First-principles data

Task: estimate the GFN1-xTB (tight binding) result for NbWMoSe₆ (Cm) (-1% biaxial strain parallel to (010)).
Answer: density of states within about 0.2 eV of the Fermi energy 0.793 states/eV per atom

Q: What does HLE17 give for potassium pentasulfide (K₂S₅) (C2/m) (remark: doubtful)?
A: The effective mass of electrons is 1.58 m0.

Q: What does DFT (PBEsol) give for Zr2IrCo (P4/mmm)?
A: The volume per atom is 16.7 Å³/atom.

Task: estimate the N12 result for ZnTi₂Te₄ (C2/m).
Answer: density of states within about 0.2 eV of the Fermi energy 0.741 states/eV per atom